Calculated properties

## (010) 180° domain wall in orthorhombic Pca21 ZrO2, tetragonal pattern retained, polar layers in registry, -1% biaxial strain perpendicular to the polar axis
HSE06 on r2SCAN+rVV10 geometries results
remark: not checked against measurements
wall energy: 296 mJ/m²
barrier to translate the whole wall by one step with each O remaining in its original cation tetrahedron: 31.7 mJ/m²

## Mo2N in I41/amd, neutral Mo vacancy, rich limits set by the pure elements or spontaneous vacancies, ignoring other compounds
PBEsol on r2SCAN geometries results
remark: not checked against measurements; the host's order may not be its lowest; the perfect host can distort, which makes this less sure
Mo-rich formation energy: 0.43 eV
N-rich formation energy: 0.13 eV

## fluorinated (-111) surface of monoclinic HfO2 with 18.3 fluorine atoms per square nanometer, one impact of a neutral 15 eV Ar atom, incident along the normal, aimed at a point 0.1 Å from the middle of the widest gap between the top atoms, on a line that passes 1.73 Å from F 1.0 Å above the top and 1.85 Å from F 0.3 Å above the top, slab at 0 K, depths below the host's highest atom, negative above it
r2SCAN molecular dynamics results
remark: the total energy wasn't well conserved; one trajectory, not a mean
E_kin of the slab at 1.3 fs: 0.00 eV
E_kin of the slab at 8.9 fs: 0.00 eV
E_kin of the slab at 16.6 fs: 0.01 eV
E_kin of the slab at 24.5 fs: 0.26 eV
E_kin of the slab at 33.5 fs: 1.45 eV
E_kin of the slab at 37.7 fs: 2.38 eV

## Be + Kr system (two neutral atoms in free space), lowest-energy state found, zero impact parameter, as a function of c.m. collision energy
scalar-relativistic MP2 results
remark: not checked against measurements
r_min at 1000 eV: 0.334 Å
r_min at 3000 eV: 0.1957 Å

## F2 adsorbed on α-cristobalite SiO2(101) with 4.9 single silanols per nm², coverage 0.61 per nm², reacted: split into F (on Si) and OHF (with OH from the surface, unbound), 1 F-F bond opened
rev-vdW-DF2//r2SCAN+rVV10 results
remark: the same calculation in r2SCAN+rVV10 missed its lab check; other products may be lower
E_ads for reactive adsorption from the gas phase (negative if exothermic): -2.09 eV

## diamond cubic Si in Fd-3m, Cl on Si's site, charge +2, spin 1/2, about C2v symmetry, nucleus: Si with 3 Si at 2.33 to 2.35 Å and 1 Cl at 2.47 Å, 4.42 Å from the atom with the most spin, mean of 2 alike
HSE results
site spin magnetisation (Voronoi-cell integration): 0.070 electrons
s contribution to the site's PAW-sphere spin magnetisation: 0.002 electrons
integrated p spin density inside the atomic PAW sphere: 0.025 electrons

## amorphous InGaZnO4, O atom (bonded to 1 In, 1 Ga and 1 Zn; 3.21 Å from the defect) at interstitial H (charge +1; as a hydroxyl; nearest metals Zn at 2.4 Å, In at 2.7 Å, In at 2.9 Å, Zn at 2.9 Å and In at 2.9 Å)
r²SCAN results
remark: not checked against measurements; a learned potential made the glass; includes a lasting rearrangement of the glass; without the cell's charged background, about 0.2 eV higher per unit of positive charge; with the core hole its sign may differ
initial-state O 1s core-level shift (CLS) from the mean O binding energy in the defect-free film: -0.23 eV
O 1s binding energy shift without final-state effects, relative to the same atom in the absence of the defect: -0.01 eV

## NbBe3 in R-3m, r2SCAN structure
HSE results
vF (Fermi-surface average): 5.17 ×10⁵ m/s

## gaseous FeBr(CO)3⁻, triplet, anion of: bromotricarbonyliron
ωB97X-D3(BJ) results
r(Fe-Br): 2.396 Å
iron–carbon distance (centre to ligand): 1.825 Å
bond angle ∠(Br–Fe–C): 119 degrees
smallest ∠(C–Fe–C): 98 degrees
max. bond angle C-Fe-C: 99 degrees

## β-silicon nitride, substitutional Cr impurity at the Si site (Cr_{Si}), charge state 0, 2 unpaired spins, defect concentration 1e20 cm⁻³, at 300 K in the relaxation time approximation
PBEsol (partly with r2SCAN force constants) + T-matrix and Boltzmann transport results
remark: the same calculation in r2SCAN missed its lab check; leaves out scattering by the defect's spin or reorientation; this method makes the pure crystal's conductivity far too high
cut-off frequency below which phonon modes account for 50% of the lattice heat conduction: 3.3 THz
phonon MFP Λ at κ_cum/κL = 50%: 290 nm

## Cu in Fm-3m, interstitial B at the intrinsic stacking fault on (111)
r²SCAN results
remark: not checked against measurements
E_seg at the most favorable fault site, negative for attraction to the fault: -0.140 eV

## cation-codoped polar orthorhombic HfO2 containing Al (3.12% of cation sites) and Nb (3.12% of cation sites), zero stress, single Hf30AlNbO64 SQS, single domain, axis 1 ∥ long axis, axis 3 ∥ P (fluorite reference)
r²SCAN results
remark: not checked against measurements
piezoelectric coefficient d33: -1.6 pm/V
piezoelectric coefficient d31: -5.7 pm/V
piezoelectric coefficient d32: -1.7 pm/V
piezoelectric coefficient d15: -4.8 pm/V
piezoelectric coefficient d24: 7.3 pm/V
effective piezoelectric coefficient d33,f of a clamped film along c: -3.47 pm/V

## amorphous Al2O3 with 7.2 OH/nm², reaction MoOF4 → MoOF3* + F* at a full inhibitor layer of aniline (bound by aniline + OH* → C6H6N* + H2O; 4.5 per nm²), supercell area 1.11 nm², p_gas = 10 Pa
transition-state theory on rev-vdW-DF2//r2SCAN+rVV10 results
remark: not checked against measurements; from a constrained structure, not a true saddle; one patch of a glass that a learned potential made; the slab has a lower form; the top may be a constrained point on the way into the layer; with estimated vibrations
log10[k(400 °C)/s⁻¹] for the adsorbed precursor state reacting: 2.0

## orthorhombic Sr3In11 in Immm, orthorhombic, r2SCAN-optimized geometry with lattice parameters a < b < c
PBEsol + Boltzmann transport with a constant relaxation time results
remark: the same calculation in r2SCAN missed its lab check on Hall coefficients for a constant mean free path; a component's sign depends on the scattering that is assumed
295 K ordinary Hall coeff. (low field, B along a, − for electrons, + for holes): 5.68 ×10⁻¹⁰ m³/C
ordinary RH at 295 K (H ∥ b, low-field limit, negative if electron-like): 7.00 ×10⁻¹⁰ m³/C
ordinary Hall coefficient R0 in the low-field limit (T = 295 K, H ∥ c, negative for electrons): 3.89 ×10⁻¹⁰ m³/C
orientation-averaged normal Hall coefficient at 295 K (low field, negative for n-type conduction): 5.52 ×10⁻¹⁰ m³/C

## wurtzite aluminum nitride, substitutional H impurity at the N site (H_{N}), 1E20 defects/cm3 of charge -2, H shifted off its lattice site (interstitial-like, adjacent vacancy), phonon scattering by carriers not included
r2SCAN + T-matrix and Boltzmann transport results
remark: this method missed its lab check on dopants that give free carriers; the defect's scattering is probably a little low; its structure depends on the supercell's size
mean phonon-defect scattering rate τ⁻¹ at 2 THz from the force-constant perturbation VK alone: 0.98 ns⁻¹
mean phonon-defect scattering rate τ⁻¹ at 3 THz from the force-constant perturbation VK alone: 8.9 ns⁻¹
mean phonon-defect scattering rate τ⁻¹ at 4 THz from the force-constant perturbation VK alone: 100 ns⁻¹
mean phonon-defect scattering rate τ⁻¹ at 6 THz from the force-constant perturbation VK alone: 120 ns⁻¹
mean phonon-defect scattering rate τ⁻¹ at 8 THz from the force-constant perturbation VK alone: 120 ns⁻¹
mean phonon-defect scattering rate τ⁻¹ at 12 THz from the force-constant perturbation VK alone: 170 ns⁻¹

## Sr-doped monoclinic Hf0.5Zr0.5O2 (P21/c) with Sr on 3.12% of cation sites and charge-compensating vacancies on 1.56% of O sites, on a (111) polar-phase template at 0% epitaxial strain, in its own energetically favored orientation, one Zr16Hf15SrO63 quasirandom configuration
r2SCAN+rVV10 results
remark: the monoclinic phase is strongly distorted
ECN(O): 3.1
mean O bond length: 2.124 Å